- the aqueous cleavage of the Zn-O bond of Zn(OH)(H2O)2-OZn(OH)(H2O)2 (a cluster model of an oxide of In, Ga, Zn or Sn, such as IGZO or ITO) by HO2⁻ (keeping its O-O bond), 3 further explicit waters, etchant at 1 mol/L, a path on which the metal first binds the new group: ωB97M-V/C-PCM//B3LYP-D4 (remark: this method missed its lab check; in ωB97M-V/SMD it lies below a neighboring minimum, so is no barrier from that side; includes the metal's uptake of water; the metal may hold too few waters; forms with a further bridge, which can be much lower, were left out) Gibbs free energy of the first transition state (Zn-O bond formation and H transfer) relative to the separated reactants at 25 °C -47.0 kJ mol⁻¹
- α-cristobalite SiO2(101) with 4.9 single silanols per nm², reaction O-SiH2(NHtBu)* + iPrOH → O-SiH2(OiPr)* + tBuNH2 (co-reactant's ligand exchange; following O-H* + SiH2(NHtBu)2 → O-SiH2(NHtBu)* + tBuNH2; the grafted Si is bonded to one O of the surface), 1.63 nm² cell: rev-vdW-DF2//r2SCAN+rVV10 (remark: not checked against measurements; the by-product is still bonded) reaction energy ΔE from non-interacting reactants to adsorbed products, desorption not included -0.27 eV, gaseous product desorption energy 0.13 eV
- NH2 adsorbed on bare Si(111), with adatoms and rest atoms (2×2), coverage 0.65 per nm², intact: r2SCAN+rVV10 (remark: the gap nearly closes, so it's sensitive to the cell and method) minimum N-Si distance between adsorbate N and surface Si 1.73 angstrom, largest N-H bond length change upon adsorption -0.015 angstrom
- non-crystalline MgSiO3, reaction Si-O + H2 → Si-H + H-O of one molecule with one Si-O bond, at one 1.56 Å bond of the attacked SiO4 unit, selected for low transition-state energy, the leaving O bridging 1 Si and 1 Mg at an angle of 144°: r2SCAN on r2SCAN+rVV10 geometries (remark: barely checked against measurements; a learned potential made the glass; probably about 0.2 eV too low, to judge by coupled cluster on molecules; the search is unsure in glasses with a metal; includes the molecule's move from another atom, where it may react more easily; the attacked bond doesn't fully break) barrier to reaction from the molecule's energetically most favourable state beside the bond 1.81 eV
- one adsorbed Ag atom on a (111)-oriented Ni substrate compressed by 1.5% along both in-plane directions: RPBE (remark: the same calculation in r2SCAN+rVV10 missed its lab check on metal adatoms) atomic adsorption energy with respect to the isolated atom (negative means binding) -1.967 eV
- Au (space group Fm-3m), self-supporting film (orientation (111), thickness 1.19 nm), 5-atomic-layer slab, ordered Cl adsorption on the top side at a coverage of 6.8 × 10¹⁴ atoms/cm², conduction along [1-21] at 300 K: r2SCAN (remark: not checked against measurements; the adsorbed atoms are so close that they probably repel and overlap) ballistic conductance normalised to width 11.4 G₀/nm, ballistic electrical conductance divided by cross-section area 0.742 ×10¹⁵ S/m², ballistic G/A as a fraction of the bulk value 0.857, conductivity ratio σ/σ_bulk assuming equal, constant relaxation times 0.670, ballistic conductance ratio G/G_clean (same crystallographic direction) 0.861
- 4H-SiC (space group P63mc), vanadium (V, which isn't a vacancy) on Si's site next to interstitial F, 4H polytype, charge +1, spin 1/2, on the quasi-cubic site of Si, about C1 symmetry, nucleus: F with 1 C at 1.44 Å and 1 V at 1.85 Å, part of the defect, 1.85 Å from the atom with the most spin: HSE06 (remark: in a test radical the isotropic part was over 25% off the all-electron value) principal fluorine-19 hyperfine coupling closest to zero 0.85 MHz, intermediate-magnitude principal value of the ¹⁹F hyperfine tensor -20.5 MHz, largest-magnitude ¹⁹F HFC tensor principal component 28.7 MHz, core spin-polarization component of the ¹⁹F isotropic HFCC -3.25 MHz
- zircon-type ZrSiO4, interstitial copper (Cu_i) diffusion, path: the lowest for long-range travel along one line, charge +2: PBEsol (remark: the supercell may bias an open shell's anisotropy; not checked against measurements) rate of change of the diffusion barrier with equibiaxial tensile strain in the (001) plane -20 meV/%, slope of the hopping barrier versus tensile strain for uniaxial loading along [100] -9 meV/%
- amorphous In-Ga-Zn oxide (In:Ga:Zn = 3:2:1), Ga atom (bonded to 4 O at 1.84 to 1.87 Å), defect-free, quenched sample 8: HSE06 on r2SCAN geometries (remark: such values missed their lab check; a learned potential made the glass) ⁷¹Ga quadrupole coupling C_Q (eQV_zz/h) 9.2 MHz
- inverse spinel Zn2SnO4 (space group P4122), substitutional sodium impurity at the zinc site, site 4a, first shell 6 × O at 2.12 Å on average, in the dopant's best-case growth limit, with Na at -2.42 eV and Zn at -2.18 eV versus their elemental reference phases: r2SCAN with HSE06 band edges + a polaron self-interaction correction (remark: not checked against measurements) formation energy in the 0 charge state with the Fermi level at the valence band maximum 2.15 eV
- substitutional Si on an Hf site near the amorphous HfO2/amorphous InGaZn4O7 interface, at a depth of 5.4 Å in amorphous HfO2 from interface 1, 7-fold coordinated by O: TASK (remark: one site in one model; shallow levels aren't counted) lowest-formation-energy charge state across the whole amorphous InGaZn4O7 band gap 0.00 e
- reaction IrCl(CO)3* → IrCl(CO)2* + CO* on Si-terminated IrSi(011) (axes b < a < c) precovered with 7.6 CH3 per nm², simulation cell of 1.57 nm² in the surface plane: optB88-vdW//rev-vdW-DF2 (remark: the same calculation in rev-vdW-DF2 missed its lab check on clean surfaces' barriers; the layer rearranges into a higher form than its reference, and a lower one may exist; any barrier to entering the layer is left out) transition-state energy referenced to the vapor-phase reactant 0.45 eV
- HfO2 (space group Pca21), C on O's site, on the O site with 4 Hf neighbours at a mean 2.18 Å, net spin 0 μB at charge +2 and 1 μB at charge +1, in a metastable form at charge +1: r2SCAN (remark: it has rearranged away from the named sites; such energies were too low in their lab check) vertical emission energy for radiative electron capture at charge state +2 0.26 eV, optical ionization energy (vertical) for electron detrapping from charge +1 2.38 eV, vertical emission energy for radiative capture of a hole by the defect in charge state +1 2.56 eV, optical ionization energy (vertical) for hole detrapping from charge +2 4.67 eV
- hydroxylated bixbyite Y2O3(111) surface with 3.1 bridging OH groups per nm², surface Y atom (bonded to 5 O, and to O of the adsorbate; 1.5 Å below the adsorbate-free surface's top heavy atom) beside reacted acetylacetone (enol) (split into C5H7O2 (on Y) and H (on O)), areal coverage of 0.52 per square nanometer: HSE06 ΔSCF on r2SCAN+rVV10 geometries (remark: its lab check passed, but had no case like this; other products may be lower; less sure for a transition metal in a compound) XPS chemical shift of Y 3d5/2 from the substrate component 0.42 eV
- ferroelectric Pca2_1 Hf0.5Zr0.5O2(001) film sandwiched between W(110) electrodes under short-circuit conditions, 8 cation planes, ordered alloy, bcc W strained to fit, abrupt single-domain slab, polarization taken from cubic fluorite, bottom to top, O interstitial sitting between cation planes 4 and 5 from the bottom, one per 79 Å², neutral cell: PBEsol with a finer k-mesh on r2SCAN+rVV10 geometries (remark: not checked against measurements) formation energy of the inserted oxygen atom relative to O2 at 0 K, uncorrected 1.29 eV
- wurtzite ZnO (space group P63mc), substitutional iridium impurity at the zinc site, charge 0, spin 3/2, about C3v symmetry, nucleus: O with 3 Zn at 1.96 to 1.97 Å and 1 Ir at 2.15 Å, 2.15 Å from the atom with the most spin, mean of 3 alike: r2SCAN on HSE06 geometries (remark: in a test radical the isotropic part was over 25% off the all-electron value) isotropic hyperfine parameter a for ¹⁷O -26.1 MHz, axial component of the ¹⁷O hyperfine tensor, (A∥ − A_iso)/2 -3.89 MHz